First-principles data

Hf$_4$TiC$_5$ in R$\bar{3}$m, no. 166; r2SCAN; density of states N(E) averaged over approximately E$_F$ ± 0.4 eV 0.133 states/eV per atom
Si$_4$Ge$_3$C in P$\bar{4}$3m, no. 215; PBEsol; density of states N(E) averaged over approximately E$_F$ ± 0.4 eV 0.112 states/eV per atom; frequency of the highest optical mode at Γ in the computed cell 567.8 cm-1; mixing enthalpy with respect to F$\bar{4}$3m SiC and F$\bar{4}$3m SiGe 259.4 meV atom⁻¹
In$_6$GaSb$_7$ in R3m, no. 160, neutral In on the Sb site (InSb) (site 5 of 7), 42-atom cell; LDA; density of states N(E) averaged over approximately E$_F$ ± 0.4 eV 0.159 states/eV per atom
rock-salt TiC in Fm-3m, Ta substituting for Ti, 1 in 16; PBE; density of states N(E) averaged over approximately E$_F$ ± 0.4 eV 0.174 states/eV per atom
WMoCuAl$_5$ in P4/mmm, no. 123; optB88-vdW; density of states N(E) averaged over approximately E$_F$ ± 0.4 eV 0.167 states/eV per atom
NbMoS$_2$Se$_2$ in P$\bar{6}$m2, no. 187; rev-vdW-DF2 (remark: doubtful); density of states N(E) averaged over approximately E$_F$ ± 0.4 eV 0.434 states/eV per atom
PtAsCu6 in Fm-3m, Cd substituting for Pt, 1 in 4; r2SCAN; density of states N(E) averaged over approximately E$_F$ ± 0.4 eV 0.355 states/eV per atom
MgHf$_2$N$_3$I in P4/mmm, no. 123; r2SCAN; density of states N(E) averaged over approximately E$_F$ ± 0.4 eV 0.185 states/eV per atom
RuCu2Al6 in P-3m1, Pd substituting for Cu, 1 in 8; PBE; density of states N(E) averaged over approximately E$_F$ ± 0.4 eV 0.383 states/eV per atom
CsCl-type YIn; LDA; density of states N(E) averaged over approximately E$_F$ ± 0.4 eV 0.537 states/eV per atom
Ni3Fe in I4/mmm, Cu substituting for Fe, 12.5% Cu; PBEsol; density of states N(E) averaged over approximately E$_F$ ± 0.4 eV 1.022 states/eV per atom; spin polarization around the Fermi energy -53.80 %; total spin moment m$_s$ of the cell 33.3 μ_B; largest single-site spin moment (m$_{max}$) 2.753 μ_B
CuSe2 in Pa-3, S substituting for Se, 12.5% S; r2SCAN; density of states N(E) averaged over approximately E$_F$ ± 0.4 eV 0.569 states/eV per atom
C49 ZrSi$_2$, Ge atom occupying a Si lattice site (GeSi) (next to 4 Si and 4 Zr), 25% Ge; PBEsol; density of states N(E) averaged over approximately E$_F$ ± 0.4 eV 0.262 states/eV per atom
hP12-WB$_2$ in P6$_3$/mmc, no. 194; PBEsol; density of states N(E) averaged over approximately E$_F$ ± 0.4 eV 0.269 states/eV per atom
TaGe$_2$ in P3$_2$12, no. 153; vdW-DF-cx; density of states N(E) averaged over approximately E$_F$ ± 0.4 eV 0.321 states/eV per atom
Ti2InN in P63/mmc; PBE+rVV10L; density of states N(E) averaged over approximately E$_F$ ± 0.4 eV 0.522 states/eV per atom